First-principles data

Within SevenNet-0 (machine-learned potential), BaCaBiTaO6 (Cm) (on the lattice of BaSrBiTaO6) (remark: without LO-TO splitting) is found to have a top optical phonon of 711 cm⁻¹.

YAuAgIn (F-43m, #216) was studied in revTPSS, where its energy of formation equals -0.6 eV per atom.

Hg2Zn3S3Te2 (R3m) (on the lattice of Cd2Zn3S3Te2) was studied in PET-MAD-S 1.6 (machine-learned potential), where its lowest optical phonon at the zone centre (negative if imaginary) equals 20.05 cm⁻¹.

PbSiTe₃ (P-31m, #162) was studied in HSE06, where its theoretical band gap equals 0.0 eV.

Within HSE06+D3(BJ), Y2In2Se3S3 (Cm) is found to have an energy of formation of -1.5 eV per atom.

Rb₃Sc₃Te₄Se₂ (C2/m, #12) was studied in vdW-DF3-opt1 (remark: doubtful: it includes the strain energy of another functional's geometry), where its energy of formation equals -1.4 eV per atom.

Within r2SCAN+rVV10, V₃S₂ (I4/mmm, #139) is found to have a lowest optical phonon at the zone centre (negative if imaginary) of 80.92 cm⁻¹.

Mg3ZnO4 (Pm-3m) (-4.5% uniaxial strain along [111], other dimensions held) was studied in MACE-MPA-0 (machine-learned potential), where its energy relative to the unstrained cell equals 20.14 meV/atom and its uniaxial stress, positive in tension equals -14.86 GPa.

Within HSE06, V₂RhC (R-3m, #166) is found to have a theoretical band gap of 0.0 eV.

Within PBEsol, TiRh₄Al₃ (P4/mmm, #123) is found to have a volume of 13 Å³ per atom.

Within HSE06, GaAl2P2As (I-4m2) (+1.5% biaxial strain in the (001) plane) is found to have a theoretical band gap of 2.1 eV.

Ca₂ZnO₂Br₂ (C2/m, #12) was studied in HSE06, where its mean electron mass equals 0.36 electron masses.